DFT results

According to HSE06//r2SCAN+rVV10, the reaction NH2(surface) + HBr(g) → Br(surface) + NH3(g) on β-Si3N4(10-10) with 4.5 NH2 per nm² and 4.5 NH per nm², after exchanging 1.5 NH2 per nm² for Br (A = 1.32 nm² per surface cell) (remark: not checked against measurements) has a mean reaction energy (from zero up to this coverage) of -0.15 eV and a mean reaction energy (from 0.8 per nm² up to this coverage) of -0.07 eV. According to r2SCAN+rVV10, the reaction HF(g) → HF(surface, split or whole) on monolayer-H-terminated 4H-SiC(0001), one H per surface Si atom, after adsorbing 4.1 HF per nm² (A = 0.98 nm² per surface cell) (remark: this method missed its lab check on metals; a rebuilt layer, which a real surface needn't reach; on the hexagonally stacked one of this polytype's two terraces) has a mean reaction energy (from 3.1 per nm² up to this coverage) of -1.27 eV. At the RPBE//r2SCAN+rVV10 level, the reaction H2O(g) → O(surface) + H2(g) on rearranged form of bare C54-TiSi2(001), after adsorbing 3.8 O per nm² (1.57 nm² cell) (remark: not checked against measurements; a rebuilt layer, which a real surface needn't reach) shows a mean reaction energy (from zero up to this coverage) of -1.17 eV. According to RPBE//r2SCAN+rVV10, the reaction HBr(g) → Br(surface) + 1/2 H2(g) on initially bare Mo(100), after adsorbing 1.3 Br per nm² (0.79 nm² cell) (remark: r2SCAN+rVV10 missed its lab check; a rebuilt layer, which a real surface needn't reach; r2SCAN+rVV10's magnetism here may be an artefact) has a mean reaction energy (from zero up to this coverage) of -2.04 eV. According to RPBE//r2SCAN+rVV10, the reaction H2S(g) → S(surface) + H2(g) on initially clean NiSi(010) (Pnma setting, b the shortest axis) after adsorption of 14.2 S/nm² (A = 1.13 nm² per surface cell) (remark: not checked against measurements; a rebuilt layer, which a real surface needn't reach; the starting surface has a lower form) has a mean reaction energy (from zero up to this coverage) of -0.66 eV. At the RPBE//r2SCAN+rVV10 level, the reaction HCl(g) → HCl(surface, split or whole) on initially clean (010) facet of α-phase MoO3 with HCl adsorbed to a surface density of 0.8 × 10¹⁴ molecules/cm² (A = 1.29 nm² per surface cell) (remark: not checked against measurements; the slab may be too thin) shows a mean reaction energy (from zero up to this coverage) of 0.14 eV. According to r2SCAN+rVV10, the reaction N(surface) + 3 HBr(g) → 3 Br(surface) + NH3(g) on initially bare GaN(10-10), after replacing 4.1 N per nm² by 3 Br each (0.99 nm² cell) (remark: not checked against measurements; a rebuilt layer, which a real surface needn't reach) has a mean reaction energy (from zero up to this coverage) of -3.60 eV and a mean reaction energy (from 3.0 per nm² up to this coverage) of -2.37 eV. At the HSE06//r2SCAN+rVV10 level, the reaction 1/2 I2(g) → I(surface) on I/Si(111), coverage 2.6 I nm⁻², adsorbed on the clean 2×2 adatom/rest-atom reconstruction (A = 1.53 nm² per surface cell) (remark: r2SCAN+rVV10 missed its lab check on metals; a rebuilt layer, which a real surface needn't reach) shows a mean reaction energy (from zero up to this coverage) of -1.93 eV and a mean reaction energy (from 1.3 per nm² up to this coverage) of -1.91 eV.